Simulation summary

Formula & Symmetry & System & Method & Remark & Result \\
\hline
trigonal InBNAs & P3m1 & under 1 GPa pressure & rev-vdW-DF2 & - & density of states within about 0.2 eV of the Fermi level 0.385 states/eV per atom \\
Pt4GeSi3 & Pm & -1.5% uniaxial strain along [010] & PBEsol & - & density of states within about 0.2 eV of the Fermi level 0.235 states/eV per atom; energy relative to the unstrained cell 1.361 meV/atom; uniaxial stress, positive in tension -1.932 GPa \\
GdLaPd4 & F-43m & - & LDA & doubtful & density of states within about 0.2 eV of the Fermi level 0.546 states/eV per atom; spin polarisation near the Fermi level -41.37 % \\
rhombohedral ordered Sn₀.₃Ge₀.₇ & R3m & - & PBEsol & doubtful & density of states within about 0.2 eV of the Fermi level 0.060 states/eV per atom \\
trigonal B₂NAs & P-3m1 & - & PBEsol & - & density of states within about 0.2 eV of the Fermi level 0.096 states/eV per atom \\
tetragonal CoIrSi₂ & P4/mmm & - & PBEsol & - & density of states within about 0.2 eV of the Fermi level 0.703 states/eV per atom; mean Fermi velocity 3.485 10⁵ m/s \\
hexagonal Sb₂Te & - & +1% biaxial (0001) strain at constant perpendicular cell length & r2SCAN+rVV10 & doubtful & density of states within about 0.2 eV of the Fermi level 0.080 states/eV per atom \\
orthorhombic WRuO₄ & Cmmm & - & PBEsol & - & density of states within about 0.2 eV of the Fermi level 0.454 states/eV per atom \\
monoclinic SnPtS₂Te₂ & P2/m & (001) biaxial strain, ε = +1.5% & optB86b-vdW & - & density of states within about 0.2 eV of the Fermi level 0.216 states/eV per atom \\
monoclinic PdNiGe₂ & P2₁/m & - & vdW-DF-cx & - & density of states within about 0.2 eV of the Fermi level 0.354 states/eV per atom \\
cubic LiCNi₃ & Pm-3m & - & AM05 & - & density of states within about 0.2 eV of the Fermi level 0.998 states/eV per atom; largest spin moment on one atom 0.000 μB \\
trigonal Li₂Ag₄Se₃ & P-3m1 & - & r2SCAN+D3(BJ) & doubtful & density of states within about 0.2 eV of the Fermi level 0.090 states/eV per atom \\